Calculations on a Ga atom (bonded to 4 O; 3.71 Å from the defect) at interstitial H (charge -1; as a hydroxyl; nearest metals Zn at 2.4 Å, Ga at 2.4 Å, Ga at 2.5 Å, In at 2.7 Å and Zn at 2.7 Å) in amorphous InGaZnO4 cooled from the melt at 270 K/ps with HSE06 on r²SCAN geometries (remark: such values missed their lab check; a learned potential made the glass; the structure isn't a minimum in HSE06; it may ionize in a larger cell; metals trap two of the electrons, and in HSE06 such forms are almost never as stable as charge +1) yield a quadrupole coupling C_Q of ⁷¹Ga of -14.5 MHz.

With HSE06 on r²SCAN geometries, we obtain for a Ga atom (bonded to 4 O; to 5 O without the defect; 2.32 Å from the defect) at an O vacancy holding one H (charge +1; as H on metal; the missing O was bonded to 3 Ga; nearest metals Ga at 1.8 Å, Ga at 2.0 Å, Ga at 2.3 Å, Zn at 3.2 Å and Ga at 3.3 Å) in amorphous Ga-Zn oxide (Ga:Zn = 2:1) (remark: such values missed their lab check; a learned potential made the glass) a quadrupole coupling C_Q of ⁷¹Ga of -13.5 MHz.

Calculations on a Ga atom (bonded to 5 O at 1.90 to 1.97 Å) (the lower in coupling of 2 such) in Ga2O3 (amorphous) (quenched structure 2, no defects) with HSE06 on r²SCAN geometries (remark: such values missed their lab check; a learned potential made the glass) yield a quadrupole coupling C_Q of ⁷¹Ga of 16.5 MHz.

With r2SCAN, we obtain for a Ga atom (bonded to 5 O; 2.42 Å from the defect) at an O vacancy holding two H (charge +2; as one H on metal and a hydroxyl; the missing O was bonded to 1 In, 1 Ga and 2 Zn; nearest metals Ga at 1.7 Å, Zn at 2.1 Å, Zn at 2.3 Å, In at 2.8 Å and Ga at 3.5 Å) in amorphous In-Ga-Zn-O (In:Ga:Zn = 1:3:2) (remark: such values missed their lab check; a learned potential made the glass; the sign means little, as η is near 1) a quadrupole coupling C_Q of ⁷¹Ga of -7.0 MHz and a field-gradient asymmetry η of 0.97.

With r2SCAN, we obtain for a Ga atom (bonded to 4 O; 2.87 Å from the defect) at an O vacancy holding one H (charge -1; as H on metal; the missing O was bonded to 1 In, 1 Ga and 2 Zn; nearest metals Zn at 1.9 Å, Zn at 1.9 Å, In at 2.5 Å, Ga at 2.9 Å and In at 3.4 Å) in amorphous In-Ga-Zn-O (In:Ga:Zn = 1:1:2) (remark: such values missed their lab check; a learned potential made the glass; it may ionize in a larger cell; metals trap two of the electrons, and in HSE06 such forms are almost never as stable as charge +1; includes a lasting rearrangement of the glass) a quadrupole coupling C_Q of ⁷¹Ga of 32.6 MHz and a field-gradient asymmetry η of 0.17.